crystal  case  theory  result
gaseous Ti(NH2)⁺  triplet, cation of: amidotitanium  ωB97X-D3(BJ)  Ti Hirshfeld charge 1.08 e; Hirshfeld charge of the amido ligand -0.08 e; Ti Hirshfeld spin population 1.99; Hirshfeld ρ_spin(NH2) 0.01
gaseous Ti(OtBu)3⁻  singlet, anion of: tris(tert-butoxo)titanium  ωB97X-D3(BJ)  Ti Hirshfeld charge 0.15 e; least positive Hirshfeld charge on one tert-butoxo ligand -0.39 e; most positive Hirshfeld charge on one tert-butoxo ligand -0.37 e
gaseous Ti(SH)4⁺  doublet, cation of: tetrakis(sulfanyl)titanium  ωB97X-D3(BJ)  Ti Hirshfeld charge 0.41 e; least positive Hirshfeld charge on one sulfanyl ligand 0.08 e; most positive Hirshfeld charge on one sulfanyl ligand 0.21 e; Ti Hirshfeld spin population -0.05; lowest Hirshfeld spin population on one sulfanyl ligand 0.02; highest Hirshfeld spin population on one sulfanyl ligand 0.51
gaseous TiF3Cl⁻  doublet, anion of: chlorotrifluorotitanium  ωB97X-D3(BJ)  Ti Hirshfeld charge 0.42 e; algebraically smallest Hirshfeld charge of an individual fluorine atom -0.35 e; most positive Hirshfeld charge on a single F atom -0.34 e; Cl Hirshfeld charge -0.38 e; Ti Hirshfeld spin population 0.90; lowest Hirshfeld spin population on a single F atom 0.02